Computed values

Q: What does ωB97X-D3(BJ) give for gaseous TaF2Cl2 (name: dichlorodifluorotantalum)?
A: The Hirshfeld charge on Ta is 0.72 e, the Hirshfeld charge per F atom is -0.21 e, the Hirshfeld charge per Cl atom is -0.15 e, the net Hirshfeld spin population at the Ta site is 0.82, the integrated spin density on each F atom (Hirshfeld partitioning) is 0.03 and the integrated spin density on each Cl atom (Hirshfeld partitioning) is 0.06.

Task: estimate the ωB97X-D3(BJ) result for gaseous TaH2F2 (name: difluorodihydridotantalum).
Answer: Hirshfeld charge on Ta 0.69 e, Hirshfeld charge per H atom -0.13 e, Hirshfeld charge per F atom -0.22 e, net Hirshfeld spin population at the Ta site 0.92, integrated spin density on each H atom (Hirshfeld partitioning) 0.03 and integrated spin density on each F atom (Hirshfeld partitioning) 0.01

Task: estimate the ωB97X-D3(BJ) result for gaseous Ta(NMe2)5⁺ (doublet, cation of: pentakis(dimethylamido)tantalum (PDMAT)).
Answer: Hirshfeld charge on Ta 0.74 e, lowest Hirshfeld charge on a single dimethylamido ligand -0.02 e, maximum Hirshfeld group charge q(NMe2) of an individual dimethylamido ligand 0.26 e, net Hirshfeld spin population at the Ta site -0.03, minimum Hirshfeld fragment spin population ρ<sub>s</sub> among the NMe₂ ligands 0.00 and highest Hirshfeld spin population of any NMe2 group 0.88

Task: estimate the ωB97X-D3(BJ) result for gaseous TaCl2Br3 (name: tribromodichlorotantalum).
Answer: Hirshfeld charge on Ta 0.53 e, lowest net atomic charge on Cl from Hirshfeld population analysis -0.15 e, highest q<sub>Hirshfeld</sub> among the Cl atoms -0.10 e, lowest net atomic charge on Br from Hirshfeld population analysis -0.14 e and highest q<sub>Hirshfeld</sub> among the Br atoms -0.07 e

Task: estimate the ωB97X-D3(BJ) result for gaseous TaO(NH2)3 (name: triamidooxotantalum).
Answer: Hirshfeld charge on Ta 0.78 e, Hirshfeld charge on O -0.42 e and Hirshfeld charge on each NH2 ligand -0.12 e

Q: What does ωB97X-D3(BJ) give for gaseous TaO(OMe)2 (name: dimethoxooxotantalum)?
A: The Hirshfeld charge on Ta is 0.74 e, the partial charge (Hirshfeld) of the lone O on central Ta is -0.44 e, the Hirshfeld charge summed over the atoms of a single methoxo ligand is -0.15 e, the net Hirshfeld spin population at the Ta site is 0.97, the net Hirshfeld spin population at the lone O ligand of the central Ta is 0.00 and the net Hirshfeld spin per methoxy fragment is 0.01.

Task: estimate the ωB97X-D3(BJ) result for gaseous Ta(OMe)⁺ (quartet, cation of: methoxotantalum) (remark: a ground state's spin is unsure).
Answer: Hirshfeld charge on Ta 0.90 e, sum of Hirshfeld atomic charges over the OCH3 ligand 0.10 e, net Hirshfeld spin population at the Ta site 3.00 and Hirshfeld spin population on the methoxo ligand 0.00

Task: estimate the ωB97X-D3(BJ) result for gaseous TaMe4⁻ (triplet, anion of: tetramethyltantalum).
Answer: Hirshfeld charge on Ta 0.39 e, Hirshfeld charge per methyl ligand -0.35 e, net Hirshfeld spin population at the Ta site 1.61 and Hirshfeld N<sub>α</sub> − N<sub>β</sub> for each methyl ligand 0.1